Computed values

SCAN predicts that neutral Si_Te in Sc5Si2Te (Fmmm) (calculated in a cell of 32 atoms) has a D(E) averaged from about 0.4 eV below to about 0.4 eV above E_F of 1.131 states/eV per atom.
TASK gives a 2D form of PtS2Cl2 (C2/m) (4 ML) a conduction band minimum below the vacuum level of 6.27 eV.